DFT results

HSEsol predicts that LiMg2InTe4 (#82) has a calculated energy band gap of 2.4 eV.